Within r2SCAN+rVV10, a regular Hf-O bond near the interface of HfO2 on Si(001) (1.7 Å into the amorphous HfO2 from interface 1, the upper (001) face of Si against HfO2, total charge 0, reaction: Hf-O + NH3 → Hf-NH2 + H-O) (remark: one path at one site in one model; the bonds that change differ from those named; not checked against measurements) is found to have an activation energy of the forward reaction of 1.50 eV, a backward barrier of 0.49 eV and an EFS − EIS of 1.00 eV.

Within RPBE, an O vacancy near the interface of SiO2 on the polar faces of 4H-SiC (model 3) (0.7 Å into the amorphous SiO2 from interface 1, the Si face, (0001), of 4H-SiC against SiO2, total charge 0, reaction: among the atoms of Si-Si + H2, a step that breaks H-H and forms Si-H and Si-H) (remark: one path at one site in one model; a more direct path may be much lower; not checked against measurements) is found to have an activation energy of the forward reaction of 1.43 eV and a backward barrier of 2.89 eV.

an ordinary near-interfacial Si-Si bond in atomistic model 3 of SiO₂ on a Si(001) substrate (1.6 Å into the Si from interface 1, total charge 0, reaction: Si-Si + NH3 → Si-NH2 + H-Si) was studied in DFT (r2SCAN) (remark: one path at one site in one model; more than one step, with one saddle converged; not checked against measurements), where its activation energy of the forward reaction equals 2.77 eV and its backward barrier equals 1.69 eV.

Within DFT (r2SCAN), a regular Sn-O bond near the interface of amorphous SiO2 on rutile SnO2(101) (0.8 Å into the rutile SnO2 from interface 1, total charge 0, reaction: Sn-O + H2 → Sn-H + H-O) (remark: one path at one site in one model; the bonds that change differ from those named; not checked against measurements) is found to have an activation energy of the forward reaction of 0.68 eV, a backward barrier of 1.54 eV and an EFS − EIS of -0.86 eV.

a regular nitrogen atom near the interface of Si₃N₄ on silicon(001) (0.1 Å into the Si from interface 1, total charge +1, reaction: H in a bond of the channel → H on the interface's N) was studied in hybrid DFT (HSE06) (remark: one path at one site in one model; not checked against measurements), where its activation energy of the forward reaction equals 1.12 eV.

a dangling bond on a Ga atom back-bonded to two As and one O, near the interface between Al₂O₃ and GaAs(001) terminated by Ga (0.8 Å into the GaAs from interface 1, the upper cation-terminated (001) face of GaAs against Al2O3, total charge 0, reaction: among the atoms of Ga-H + HF, a step that breaks Ga-H, Al-O, Al-O, O-Al and F-H and forms Ga-O, O-Al, O-Al, Al-F, Al-F, Al-O, Al-O and H-H) was studied in RPBE (remark: one path at one site in one model; a more direct path may be much lower; the start is hardly a minimum; not checked against measurements), where its activation energy of the forward reaction equals 0.03 eV.

Within hybrid DFT (HSE06), regular O atom near the a-HfO₂/a-In₂O₃ interface (0.0 Å into the amorphous HfO2 from interface 1, total charge +1, reaction: O-H → H on another O, sought towards the channel's middle) (remark: one path at one site in one model; the top is that of the reactants' approach, before the bond breaks; not checked against measurements) is found to have an activation energy of the forward reaction of 0.15 eV and a backward barrier of 0.81 eV.

an interfacial Ge dangling bond (O₂Ge back-bonds) at the Ge(001)/GeO₂ interface, structural model 2 (1.1 Å into the amorphous GeO2 from interface 1, total charge 0, reaction: Ge-H → H in one of that atom's back bonds) was studied in HISS (remark: one path at one site in one model; the bonds that change differ from those named; not checked against measurements), where its activation energy of the forward reaction equals 2.14 eV, its backward barrier equals 1.26 eV and its EFS − EIS equals 0.88 eV.

A Si dangling bond (backed by three Si, a centre of the Pb family) near the interface of SiO₂ on pseudomorphic Si₀.₇₅Ge₀.₂₅(110) with the in-plane lattice constant of Si (0.9 Å into the Si0.75Ge0.25 from interface 1, total charge 0, reaction: Si-H → bare Si + H in a nearby bond) was studied in HISS (remark: one path at one site in one model; the same calculation in HSE06 missed its lab check), where its activation energy of the forward reaction equals 2.95 eV, its backward barrier equals 0.94 eV and its EFS − EIS equals 2.01 eV.

Within RPBE, V_O defect in the interface region of a-HfO₂ on a-SiO₂, interface model 2 (1.2 Å into the amorphous SiO2 from interface 1, total charge 0, reaction: Si-Si + H2O → Si-OH + H-Si) (remark: one path at one site in one model; not checked against measurements) is found to have an activation energy of the forward reaction of 2.33 eV, a backward barrier of 1.84 eV and an EFS − EIS of 0.49 eV.

Within HISS, a Ge dangling bond back-bonded to three Ge atoms near the Al₂O₃/Ge(001) interface (0.6 Å into the Ge from interface 2, the lower (001) face of Ge against Al2O3, total charge -1, reaction: Ge-H + H in a bond of the channel → bare Ge + H2) (remark: one path at one site in one model; the bonds that change differ from those named; not checked against measurements) is found to have an activation energy of the forward reaction of 0.84 eV.

regular La-O bond near the a-La₂O₃/a-HfO₂ interface (0.9 Å into the amorphous HfO2 from interface 1, total charge 0, reaction: La-O + H2 → La-H + H-O) was studied in RPBE (remark: one path at one site in one model; the H2 is bound to the site; not checked against measurements), where its activation energy of the forward reaction equals 0.44 eV, its backward barrier equals 0.26 eV and its EFS − EIS equals 0.18 eV.